crystal & space group & functional & energy to give off solid Se [eV per Se atom] & mass that the first step gives off as Se [%] \\
\hline
sodium lanthanum selenide NaLaSe$_2$ & R$\bar{3}$m & r2SCAN+rVV10 & 3.15 & 8.2 \\